Simulation summary

* SiGe (space group P-6m2), (11-20) surface plane, 7.8 Å film, hydrogen-capped: PET-MAD-S 1.6 (machine-learned potential) surface energy relative to the bulk and H2 molecules 0.336 J/m²
* 4H-Ge, (0001) surface plane, 13.2 Å film, hydrogen-capped: PBEsol surface energy relative to the bulk and H2 molecules 0.294 J/m²
* SnGe (space group P6_3mc), (10-10) surface plane, 7.5 Å film, hydrogen-capped: PBEsol surface energy relative to the bulk and H2 molecules 0.361 J/m²
* zinc-blende SiC, (110) surface plane, 6.2 Å film, hydrogen-capped: PET-OMat-S+D3(BJ) (machine-learned potential) surface energy relative to the bulk and H2 molecules 0.104 J/m²
* GeSi3 (space group R3m), (11-20) surface plane, 3.9 Å film, hydrogen-capped: PET-MAD-S 1.6 (machine-learned potential) surface energy relative to the bulk and H2 molecules 0.272 J/m²
* Si, (001) surface plane, 16.3 Å film, hydrogen-capped: PW91 (remark: doubtful: it includes the strain energy of another functional's geometry) surface energy relative to the bulk and H2 molecules 0.468 J/m²
* lonsdaleite-type Sn, (0001) surface plane, 15.1 Å film, hydrogen-capped: rSCAN (remark: doubtful: it includes the strain energy of another functional's geometry) surface energy relative to the bulk and H2 molecules 0.370 J/m²
* SnGe2 (space group P-3m1), (11-20) surface plane, 6.4 Å film, hydrogen-capped: LDA (remark: doubtful: it includes the strain energy of another functional's geometry) surface energy relative to the bulk and H2 molecules 0.206 J/m²
* C (space group Fd-3m), (110) surface, 12.6 Å film, hydrogen-capped: PBE surface energy relative to the bulk and H2 molecules -0.807 J/m²
* SnGe4Si (space group P3m1), (11-20) surface plane, 8.2 Å film, hydrogen-capped: PBEsol surface energy relative to the bulk and H2 molecules 0.286 J/m²
* Sn2GeSi (space group R3m), (11-20) surface plane, 8.6 Å film, hydrogen-capped: LDA (remark: doubtful: it includes the strain energy of another functional's geometry) surface energy relative to the bulk and H2 molecules 0.206 J/m²
* SnSi3 (space group C2/m), (110) surface, 3.9 Å film, hydrogen-capped: MACE-MPA-0 (machine-learned potential) surface energy relative to the bulk and H2 molecules 0.115 J/m²